DFT results

formula & space group & system & method & remark & result & measured \\
\hline
NbAl₅ & No. 15 & - & rev-vdW-DF2 & doubtful: the average over energy may be far from the value at the Fermi level itself, and can even change the other way & N(E) within ~0.4 eV of EF 0.321 states/eV per atom & - \\
Pt7Cu & Fm-3m & Fe substituting for Pt (next to 12 Pt), 1 in 28 & GGA-PBEsol & - & N(E) within ~0.4 eV of EF 1.085 states/eV per atom; degree of spin polarisation around EF 0.99 %; maximum local spin moment 3.057 μ_B & - \\
NbFeSe2 & P21/c & - & DFT-LDA & - & N(E) within ~0.4 eV of EF 0.619 states/eV per atom; degree of spin polarisation around EF -18.18 %; maximum local spin moment 1.884 μ_B & - \\
Y₃IrRhPtZn₃ & No. 143 & neutral rhodium self-interstitial, supercell of 27 atoms & r²SCAN+SOC & - & N(E) within ~0.4 eV of EF 0.481 states/eV per atom & - \\
ScAg3Zn2 & P63/mmc & W substituting for Sc, 1 in 6 & GGA-PBEsol & - & N(E) within ~0.4 eV of EF 0.496 states/eV per atom & - \\
YbCu₂ & No. 194 & gold dopant on a copper site (site 2 of 2), doped with 12.5% gold & r2SCAN meta-GGA & doubtful: the average over energy may be far from the value at the Fermi level itself, and can even change the other way & N(E) within ~0.4 eV of EF 2.880 states/eV per atom & - \\
FeAlGe & No. 107 & neutral aluminum on the germanium site, supercell of 27 atoms & r2SCAN meta-GGA & doubtful: the average over energy may be far from the value at the Fermi level itself, and can even change the other way & N(E) within ~0.4 eV of EF 0.163 states/eV per atom; degree of spin polarisation around EF 83.62 % & - \\
TaIr & No. 51 & - & DFT-LDA & - & N(E) within ~0.4 eV of EF 0.781 states/eV per atom & - \\
Y₅As₃ & No. 193 & - & HSE06 hybrid DFT & - & N(E) within ~0.4 eV of EF 0.574 states/eV per atom & - \\
Y2Pt3Pd3 & Pmmm & Ag substituting for Pt (site 3 of 3), 1 in 12 & HSE06 hybrid DFT & - & N(E) within ~0.4 eV of EF 0.363 states/eV per atom & - \\
D03 Fe₃Ga & No. 225 & chromium dopant on an iron site (next to 8 Fe), substituted fraction x = 1/24 & r2SCAN meta-GGA & - & N(E) within ~0.4 eV of EF 0.765 states/eV per atom; degree of spin polarisation around EF -48.80 %; net magnetic moment of the simulation cell (spin only) 58.95 μ_B; maximum local spin moment 2.799 μ_B & - \\
LaPd₈Ni₄ & No. 139 & neutral nickel vacancy defect, supercell of 26 atoms & r2SCAN meta-GGA & - & N(E) within ~0.4 eV of EF 0.825 states/eV per atom; degree of spin polarisation around EF -55.85 %; net magnetic moment of the simulation cell (spin only) 8.886 μ_B; maximum local spin moment 1.040 μ_B & - \\
Sc4PdNi2Ag & R-3m & - & GGA-PBEsol & - & N(E) within ~0.4 eV of EF 0.757 states/eV per atom & - \\
Mn₃SnN & No. 221 & - & DFT-LDA & - & N(E) within ~0.4 eV of EF 0.974 states/eV per atom; degree of spin polarisation around EF -26.28 %; maximum local spin moment 0.760 μ_B & Mn3SnN (T1 tetragonal (c/a > 1)): ordered moment 3.5 μB (for Mn, Mn(III) site, approximate, preliminary data, neutron diffraction) \\
Y₂Pd₂In & No. 127 & lithium dopant on a palladium site, substituted fraction x = 1/12 & optPBE-vdW & - & N(E) within ~0.4 eV of EF 0.631 states/eV per atom & - \\
NiAs-type AlAs & No. 194 & oxygen dopant on an arsenic site, substituted fraction x = 1/18 & HSE06 hybrid DFT & - & N(E) within ~0.4 eV of EF 0.099 states/eV per atom & - \\